Calculated properties

Task: estimate the PBEsol ΔSCF on r2SCAN+rVV10 geometries result for an O atom (in C3H8O2V; bonded to V) of the adsorbed product of the step O-VO(OiPr)2* → O-VHO(OiPr)* + Me2C=O (earlier: VO(OiPr)3 binds at O-H and loses OiPr as iPrOH) on α-cristobalite SiO2(101) surface with 4.9 single silanol groups per nm² (at a coverage of 0.61/nm²) (remark: its lab check passed, but had no case like this; the product may have lower forms).
Answer: O 1s BE (vs. E_vac of the adsorbate-free surface, one-point calibration to experiment) 536.97 eV and O 1s relative binding energy (substrate line set to zero) -0.97 eV

Q: What does DFT-HSE06 give for the Si-vacancy pair (Si_{Ga}–V_{Ga}) in gallium monoarsenide (charge -1, spin 1/2, about C1 symmetry, nucleus: As with 4 Ga at 2.45 to 2.48 Å, 4.08 Å from the atom with the most spin) (remark: the sign means little, as η is near 1)?
A: The ⁷⁵As nuclear quadrupole coupling constant is 9.23 MHz and the quadrupole asymmetry parameter is 0.90.

Task: estimate the DFT-r2SCAN result for the Nb-O pair (Nb_{Zr}–O_{i}) in monoclinic zirconium(IV) oxide (lowest-energy configuration for each charge state) (remark: not checked against measurements).
Answer: V_rel (q = -1, E_F = VBM) -2.1 Å³, ΔV_rel (q = -1, E_F = E_C) -2.2 Å³, linear strain dependence of the formation energy under in-plane biaxial tension on (001), defect charge -1, Fermi level pinned at the valence band edge 106 meV/% and strain coefficient of the formation energy for uniaxial stress along [100], tension positive, charge state q = -1, E_F = VBM 47 meV/%

Task: estimate the HSE06 on r2SCAN geometries result for an O atom (bonded to 2 In and 1 Ga; 2.86 Å from the defect) at interstitial H (charge -1; as H on metal; nearest metals Ga at 1.6 Å, In at 2.1 Å, Ga at 3.0 Å, Ga at 3.1 Å and Ga at 3.4 Å) in amorphous In-Ga oxide (In:Ga = 2:1) (remark: such values missed their lab check; a learned potential made the glass; usually not the lowest form at this charge).
Answer: ¹⁷O QCC (C_Q) 5.52 MHz

Task: estimate the G0W0@ωB97X-D3(BJ)//ωB97X-D3(BJ) result for gaseous GaMe(NMe2) (name: (dimethylamido)(methyl)gallium) (remark: not checked against measurements).
Answer: binding energy of occupied level 1, counted from the highest, with levels of like energy grouped 7.4 eV, binding energy of occupied level 2, counted from the highest, with levels of like energy grouped 8.3 eV, binding energy of occupied level 3, counted from the highest, with levels of like energy grouped 10.4 eV, binding energy of occupied level 4, counted from the highest, with levels of like energy grouped 10.9 eV, binding energy of occupied level 5, counted from the highest, with levels of like energy grouped 12.8 eV and binding energy of occupied level 6, counted from the highest, with levels of like energy grouped 12.9 eV

Q: What does PBEsol ΔSCF on r2SCAN+rVV10 geometries give for an O atom (in C8H18HfO2; bonded to C and Hf, and to Hf of the surface) of the adsorbed product of the step O-H* + O-Hf(OtBu)3* → (O)2Hf(OtBu)2* + tBuOH (earlier: Hf(OtBu)4 binds at O-H and loses OtBu as tBuOH) on hydroxylated m-HfO2(-111) with terminal and bridging OH coverages of 2.3 and 2.3 nm⁻² (at a coverage of 0.76/nm²) (remark: not checked against measurements; the product may have lower forms)?
A: The core-level O 1s binding-energy shift (relative to O bonded to C and Hf in gaseous Hf(OtBu)4) is -0.30 eV.

Task: estimate the DFT-r2SCAN result for Cd on Zr's site in HfZrO4 (space group P21) (an ordered alloy).
Answer: number of unpaired spins in charge state 0 0.0, number of unpaired spins in charge state -1 1, number of unpaired spins in charge state -2 0.0 and local magnetic moment on the Cd atom in charge state -1, within its PAW sphere 0.07 μB

Q: What does DFT-HSE06 give for a vacancy of Pt beside an adatom of H in free-standing monolayer 1T-PtSe2 (remark: the same atoms are lower as another defect; such sites, shapes and spins missed their lab check)?
A: The H height above the top atomic layer in charge state +1 is 1.27 Å, the Bader charge of the H atom in charge state +1 is -0.06 e, the net spin magnetic moment (q = 0) is 1 μB, the nearest-neighbor H–Se distance in charge state 0 is 1.49 Å, the H height above the top atomic layer in charge state 0 is 1.13 Å and the Bader charge of the H atom in charge state 0 is -0.09 e.

Task: estimate the DD-RSH-CAM result for a Cu dopant on a Si site in silicon carbodiimide nitride (space group Aea2) (remark: less sure for a partly filled d or f shell; this method missed its lab check).
Answer: (+2/+1) level relative to the valence band maximum 1.68 eV, (+2/+1) level's depth below the conduction band minimum 5.78 eV, (+1/-1) level relative to the valence band maximum 2.04 eV, (+1/-1) level's depth below the conduction band minimum 5.42 eV, (-1/-2) level relative to the valence band maximum 2.71 eV and (-1/-2) level's depth below the conduction band minimum 4.75 eV

Task: estimate the DFT-r2SCAN result for a Ga atom (bonded to 5 O; 3.54 Å from the defect) at an O vacancy (charge +2; the missing O was bonded to 1 In and 2 Ga; nearest metals Ga at 2.1 Å, In at 2.3 Å, Ga at 3.1 Å, Ga at 3.5 Å and In at 3.6 Å) in amorphous indium gallium oxide with an atomic In:Ga ratio of 1:5 (remark: such values missed their lab check; a learned potential made the glass).
Answer: quadrupole interaction constant C_Q of the ⁷¹Ga nucleus 17.7 MHz and η (EFG) 0.41

Q: What does HSE06 on r2SCAN geometries give for an O atom (bonded to 3 In and 1 Zn at 1.97 to 2.32 Å) in amorphous indium zinc oxide with an atomic In:Zn ratio of 1:1 (defect-free, melt-quenched sample 6) (remark: such values missed their lab check; a learned potential made the glass)?
A: The ¹⁷O QCC (C_Q) is 2.56 MHz.

Q: What does rev-vdW-DF2 give for the reaction Ir(CH2CHCH2)(CO)3* → Ir(CH2CHCH)(CO)3* + H* on Ir(111) precovered with 7.4 O per nm² (1.61 nm² cell) (remark: the barrier may be far too high, as the path may not begin at the reactant's lowest pose)?
A: The breaking C-H bond distance at the TS is 1.54 Å, the ν‡ (magnitude of the imaginary frequency, fixed slab) is 704 1/cm, the net Bader charge of the adsorbate at the transition state is -0.11 e and the ΔE_ZPE‡ for the forward reaction is -0.15 eV.

Task: estimate the r2SCAN on HSE06 geometries result for the Bi–vacancy pair (E center) (Bi_{Ge}–V_{Ge}) in germanium (at the measured lattice, charge -2, spin 1/2, about Cs symmetry, nucleus: Ge with 3 Ge at 2.44 to 2.45 Å and 1 Bi at 2.73 Å, 4.62 Å from the atom with the most spin, mean of 2 alike) (remark: probably depends on the cell's size; sensitive to the k-mesh).
Answer: spin-up minus spin-down electron count in the atom's Voronoi cell 0.022 electrons

Task: estimate the TASK on r2SCAN geometries result for cubic In2O3 (space group Ia-3) in which Ce replaces 3.12% of the In atoms (9.5×10²⁰ cm⁻³) (neutral dopant in a periodic supercell, site coordinated by 6 O, undoped r2SCAN lattice parameters, site symmetry 2, without SOC) (remark: the same calculation in HSE06 missed its lab check; another form is close in energy, and other methods may prefer it; dopant states pin the Fermi level, so the carrier count is an estimate).
Answer: Fermi level with the valence band maximum set to zero 3.376 eV, doping-induced increase in optical bandgap 0.711 eV, optical effective mass of the conduction electrons 0.340 m0 and bare plasma frequency ω_p 1.15 eV

Q: What does DFT (LDA) give for Be-doped antipolar orthorhombic Pbca HfO2 with 3.12% Be on the cation sites and 1.56% charge-compensating O vacancies on the O sites (Hf31BeO63 SQS supercell, one configuration, matched to the polar phase's (001) plane at -2% biaxial strain, own lowest-energy orientation) (remark: not checked against measurements)?
A: The smallest pseudocubic lattice constant is 4.892 Å, the middle pseudocubic lattice parameter is 5.078 Å and the length of the longest pseudocubic cell edge is 5.170 Å.

Task: estimate the HSE06-D3(BJ)//r2SCAN+rVV10 result for the reaction H2(g) + CH3* → H* + CH4(g) (exchange with a surface group; the molecule's H atom bonds to the surface group's C atom, and the rest of the molecule stays on the surface) at a surface In atom on otherwise clean InN(10-10) (a neighbouring N bears H, 1.61 nm² cell) (remark: not checked against measurements).
Answer: forward reaction barrier from the adsorbed state 1.14 eV, apparent barrier referenced to separated reactants 0.96 eV, reverse activation energy from the adsorbed products 1.20 eV and overall energy barrier including desorption (largest rise from any state to a later one) 1.14 eV